Calculated properties

Formula  System  Method  Remark  Result
otherwise hydrogen-covered silicon (110) face  band of the symmetric Ge-H stretch of GeH3 bonded to Ge (one mode per cell) at the reacting site before the step GeH3* → GeH* + H2(g) (at two bonded surface atoms (Ge-GeH3 and Ge-H)), cell area 1.3 nm²  rev-vdW-DF2  -  average interatomic distance in the bonds that stretch 1.544 angstrom
α-cristobalite SiO2(101) surface with 4.9 single silanol groups per nm²  band of the Si-O stretch of OH bonded to Si (mixed with the bend of OH bonded to Si; motion of the slab's own bonds; 4 modes per cell) at the reacting site before the step O-H* + SiH2I2 → O-SiH2I* + HI, cell area 1.6 nm²  r2SCAN+rVV10  -  average interatomic distance in the bonds that stretch 1.630 angstrom; axial component of the bond's Cartesian interatomic force constant 26.4 eV/Å²; relative contribution of the named vibration to the band 50 %
β-Si3N4(0001) with 6.0 NH2/nm² and 6.0 NH/nm²  band of the symmetric C-H stretch of CH3 bonded to Si (3 modes per cell) at the reacting site after the step N-H* + SiMe3Cl → N-SiMe3* + HCl, cell area 1.5 nm²  rev-vdW-DF2  the product may have lower forms  average interatomic distance in the bonds that stretch 1.104 angstrom
hydroxylated m-HfO2(-111) surface (OH coverage: 2.3 nm⁻² terminal, 2.3 nm⁻² bridging)  band of the Zn-O stretch of O bonded to two Hf and Zn (mixed with the motion of the slab's own bonds; 2 modes per cell) at the reacting site after the step O-H* + ZnEt2 → O-ZnEt* + C2H6, cell area 1.3 nm²  PBEsol  the product may have lower forms  average interatomic distance in the bonds that stretch 1.878 angstrom
Si0.5Ge0.5(100)-(2×1):H (one H bonded to each dimer atom)  band of the antisymmetric Mo-O stretch of O bonded to Mo (one mode per cell) at the reacting site after the step Si-H* + MoO2Cl2 → Si-MoO2Cl* + HCl, cell area 1.2 nm²  PBEsol  one random arrangement of the alloy; the product may have lower forms  average interatomic distance in the bonds that stretch 1.691 angstrom
hydroxylated m-ZrO2(-111) (4.5 μ-OH per nm²)  band of the O-H stretch of OH bonded to two Zr (4 modes per cell) at the reacting site before the step O-H* + MoO2Cl2 → O-MoO2Cl* + HCl, cell area 1.3 nm²  rev-vdW-DF2  -  average interatomic distance in the bonds that stretch 0.975 angstrom
AlN(10-10), with one NH2 on each top Al and one H on each top N  band of the C-H stretch of CH3 bonded to N (the highest in wavenumber of 3 such; 3 modes per cell) at the reacting site after the step N-H* + Hf(NMe2)4 → N-Hf(NMe2)3* + HNMe2, 0.9 nm² cell  rev-vdW-DF2  the product may have lower forms  average interatomic distance in the bonds that stretch 1.100 angstrom
2×1-reconstructed (100) face of germanium with each row consisting of identically oriented OH–Ge–Ge–H dimers  band of the Ge-O stretch of OH bonded to Ge and Hf (one mode per cell) at the reacting site after the step O-H* + HfCl4 → O-HfCl3* + HCl, cell area 1.3 nm²  r2SCAN+rVV10  the product may have lower forms  average interatomic distance in the bonds that stretch 1.915 angstrom; axial component of the bond's Cartesian interatomic force constant 9.1 eV/Å²; relative contribution of the named vibration to the band 62 %